First-principles data

The (100) surface of BaAg2InSn in Imm2 (9.4 Å film) was studied in PET-MAD-S 1.6 (machine-learned potential), where its specific surface energy equals 0.70 J/m².
The (11-20) face of SrCaNF in R3m, No. 160 (5.4 Å film) was studied in r²SCAN+SOC, where its specific surface energy equals 1.20 J/m².
Within r²SCAN+rVV10, the (11-20) face of RbMgCrF6 in P312, No. 149 (5.2 Å film) (remark: doubtful: it includes the strain energy of another functional's geometry) is found to have a specific surface energy of 0.76 J/m².
The (10-11) face of Pd3Zn2Al2 in R-3m, No. 166 (10.8 Å film) was studied in LDA (remark: doubtful: it includes the strain energy of another functional's geometry), where its specific surface energy equals 1.88 J/m².
Within HSE, the (100) face of Ni7In3 in C2/m, No. 12 (13.0 Å film) (remark: doubtful: it includes the strain energy of another functional's geometry) is found to have a specific surface energy of 1.50 J/m².
The (110) face of YScIn2N4 in P4mm, No. 99 (7.0 Å film) was studied in HSE, where its specific surface energy equals 0.93 J/m².
The (001) surface of SrAu3Sn3 in Pmmn (9.5 Å film) was studied in SevenNet-0 (machine-learned potential), where its specific surface energy equals 0.32 J/m².
Within HISS, the (110) face of TaNbCrFe in P4mm, No. 99 (4.3 Å film) (remark: doubtful: it includes the strain energy of another functional's geometry) is found to have a specific surface energy of 2.17 J/m².
The (110) face of Zr5MoRh4 in P4/mmm, No. 123 (7.0 Å film) was studied in r²SCAN, where its specific surface energy equals 1.80 J/m².
The (110) face of Hf3Fe2In in P4/mmm, No. 123 (12.9 Å film) was studied in vdW-DF-cx (remark: doubtful: it includes the strain energy of another functional's geometry), where its specific surface energy equals 2.13 J/m².
The (11-20) face of Rh3NiAl6 in P3m1, No. 156 (6.2 Å film) was studied in HSE (remark: doubtful: it includes the strain energy of another functional's geometry), where its specific surface energy equals 1.70 J/m².
Within r²SCAN+SOC, the (11-20) face of BaSrZn2Sn2 in P-3m1, No. 164 (9.2 Å film) (remark: doubtful: it includes the strain energy of another functional's geometry) is found to have a specific surface energy of 0.81 J/m².
The (010) face of scandium(III) selenide (Sc2Se3) in Fddd, No. 70 (8.0 Å film) was studied in PET-OMAD-S (machine-learned potential), where its specific surface energy equals 0.48 J/m².
Within HISS, the (100) face of Ir2CuO6 in P4_2/mnm, No. 136 (6.7 Å film) (remark: doubtful: it includes the strain energy of another functional's geometry) is found to have a specific surface energy of 1.63 J/m².
Within SevenNet-0 (machine-learned potential), the (11-20) face of CaVGe3 in P6_3/mmc, No. 194 (12.3 Å film) is found to have a specific surface energy of 0.99 J/m².
The (010) surface of PtSeTe in P21/m (9.8 Å film) was studied in mBEEF (remark: doubtful: it includes the strain energy of another functional's geometry), where its specific surface energy equals 0.81 J/m².